First-principles data

According to rMS-RPBEl, the Mn-Fe-Al compound MnFe5Al6 in P4/mmm has an average DOS within approximately ±0.4 eV of the Fermi level of 0.954 states/eV per atom, a DOS spin polarization near E_F of -64.17 % and a maximum site-projected spin moment of 2.386 μB. According to r²SCAN, Ag2ZnO4 (silver zinc oxide) in Fd-3m (on the lattice of Cu2ZnO4) (remark: doubtful: a missing or small moment may come from starting with too little spin, or none) has an average DOS within approximately ±0.4 eV of the Fermi level of 0.973 states/eV per atom. According to r²SCAN, Mn3Se4 in Fd-3m has an average DOS within approximately ±0.4 eV of the Fermi level of 0.425 states/eV per atom, a DOS spin polarization near E_F of 77.78 %, a VRH shear modulus G of 12.75 GPa, a polycrystalline Young's modulus (Hill) of 35.71 GPa, a C11 of 65.04 GPa and a C12 of 57.31 GPa. At the LDA level, Ge3Sc2Se3Te3 in R3m (+3.6% biaxial strain in the (0001) plane) shows an average DOS within approximately ±0.4 eV of the Fermi level of 0.296 states/eV per atom. At the SCAN+rVV10 level, the Cr-Fe-Pd compound Cr6FePd5 in Immm shows an average DOS within approximately ±0.4 eV of the Fermi level of 1.073 states/eV per atom, a DOS spin polarization near E_F of 31.86 % and a maximum site-projected spin moment of 3.009 μB. At the LDA level, Zr3Bi2P (zirconium bismuth phosphide) in Cmcm shows an average DOS within approximately ±0.4 eV of the Fermi level of 0.580 states/eV per atom. According to SG4, Pd8HgGe2 (palladium mercury germanide) in C2/m has an average DOS within approximately ±0.4 eV of the Fermi level of 0.432 states/eV per atom. According to TM, the Ti-Cu-Pd compound TiCuPd in P6/mmm has an average DOS within approximately ±0.4 eV of the Fermi level of 1.022 states/eV per atom. At the r2SCAN+D3(BJ) level, Zr2SnTiTe8 (zirconium tin titanium telluride) in C2/m shows an average DOS within approximately ±0.4 eV of the Fermi level of 0.364 states/eV per atom. According to vdW-DF-C09, the Y-Ni-Al-Tl compound Y2Ni6AlTl3 in C2/m (+1% biaxial strain in the (100) plane) has an average DOS within approximately ±0.4 eV of the Fermi level of 0.883 states/eV per atom. According to PBEsol, Ti2AlCN2 in I4mm (at 8 GPa) has an average DOS within approximately ±0.4 eV of the Fermi level of 0.232 states/eV per atom. According to r²SCAN, the Ti-Co-Ni-Al compound Ti2Co3NiAl10 in Amm2 (+1.6% uniaxial strain along [010]) has an average DOS within approximately ±0.4 eV of the Fermi level of 0.433 states/eV per atom, a strain energy per atom of 2.775 meV per atom and a σ (uniaxial, tension positive) of 3.844 GPa. At the r2SCAN+rVV10 level, SrPtGe (strontium platinum germanide) in P2_13 shows an average DOS within approximately ±0.4 eV of the Fermi level of 0.244 states/eV per atom. At the PBEsol level, Ti3Mo3CN5 in P3m1 shows an average DOS within approximately ±0.4 eV of the Fermi level of 0.486 states/eV per atom. According to HSE06, the Rh-Zn-Pd-Bi compound Rh2ZnPdBi8 in Fmmm has an average DOS within approximately ±0.4 eV of the Fermi level of 0.323 states/eV per atom. According to HSE06, the Au-Cu-Ag compound Au9CuAg2 in Cmmm (at 16 GPa) has an average DOS within approximately ±0.4 eV of the Fermi level of 0.212 states/eV per atom.